{"formula": "Ca2LaSbO6", "sg": "P21/c", "case": "(001) facet, slab thickness = 4.1 Å", "xc": "r2SCAN meta-GGA", "surface energy γ [J/m²]": 1.5}
{"formula": "Sr9LaPd4In2", "sg": "C2/m", "case": "far configuration", "xc": "vdW-DF-cx", "remark": "doubtful: it includes the strain energy of another functional's geometry", "binding energy Eb of the defect pair (negative for attraction) [eV]": 0.064}
{"formula": "CoGa4Al", "sg": "I4/mcm", "case": "Sn_Al, substitution level 1/4", "xc": "r2SCAN meta-GGA", "average DOS within approximately ±0.4 eV of the Fermi level [states/eV per atom]": 0.330}
{"formula": "Hg2Mg3ZnSSe5", "sg": "Cm", "xc": "PET-OMAD-S (machine-learned potential)", "transverse sound velocity vt of the polycrystalline aggregate [km/s]": 1.675, "Debye characteristic temperature from elastic data [K]": 190.4}